Calculated properties

We ran PET-OMAD-S (machine-learned potential) on Ca₂CrP₃ (space group P1̄, triclinic) (-3% (001) biaxial strain, out-of-plane dimension fixed) and found that its E_strained − E_unstrained is 12.55 meV per atom and its average in-plane stress (tensile positive) is -3.930 GPa.

We ran PET-OMAD-S (machine-learned potential) on LaCuPb (space group P6₃mc, hexagonal) (-1.5% (101̄0) biaxial strain) and found that its E_strained − E_unstrained is 3.237 meV per atom and its average in-plane stress (tensile positive) is -1.452 GPa.

We ran PET-OMat-S (machine-learned potential) on CsBiSSe (space group R3m, rhombohedral) (-1.6% (0001) biaxial strain) and found that its E_strained − E_unstrained is 3.088 meV per atom and its average in-plane stress (tensile positive) is -0.965 GPa.

We ran DFT (r2SCAN) on In₆AsP₅ (space group P31m, trigonal) (applied [112̄0]–[11̄00] shear of +3%) and found that its E_strained − E_unstrained is 2.432 meV per atom and its τ_shear is 0.995 GPa.

When Mn2NiIn3 (space group P4/mmm) (+3% biaxial strain in the (110) plane, other dimensions held) is calculated with SevenNet-0 (machine-learned potential), the E_strained − E_unstrained is 14.49 meV per atom and the average in-plane stress (tensile positive) is 4.120 GPa.

We ran EAM (force field) on C14 TaCo2 (space group P63/mmc) (+3% uniaxial strain along [11-20]) and found that its E_strained − E_unstrained is 6.408 meV per atom and its uniaxial stress σ (positive in tension) is 5.109 GPa.

When TaIrCo₄ (space group F4̄3m, cubic) (-0.75% (001) biaxial strain) is calculated with DFT (PBEsol), the E_strained − E_unstrained is 1.968 meV per atom and the average in-plane stress (tensile positive) is -3.271 GPa.

When Zn₂OCl₂ (space group Fddd, orthorhombic) (under uniaxial strain of +1% in the [001] direction) is calculated with DFT (r2SCAN), the E_strained − E_unstrained is 0.563 meV per atom and the uniaxial stress σ (positive in tension) is 0.972 GPa.

We ran SOGGA11 on Rh4CuAl5 (space group P4/mmm) (+2.4% biaxial strain in the (001) plane) and found that its E_strained − E_unstrained is 12.63 meV per atom and its average in-plane stress (tensile positive) is 6.238 GPa.

When MgZnSSe (space group Pm) (-0.8% biaxial strain in the (001) plane) is calculated with DFT (PBEsol), the E_strained − E_unstrained is 1.023 meV per atom and the average in-plane stress (tensile positive) is -0.860 GPa.

We ran vdW-DF3-opt1 on Sr₂Rh₂GeSi (space group P4mm, tetragonal) (-2% (001) biaxial strain) (remark: doubtful) and found that its E_strained − E_unstrained is 7.203 meV per atom.

We ran PET-OMAD-S (machine-learned potential) on WV₄ (space group I4/m, tetragonal) (-1% (001) biaxial strain) and found that its E_strained − E_unstrained is 1.984 meV per atom and its average in-plane stress (tensile positive) is -2.408 GPa.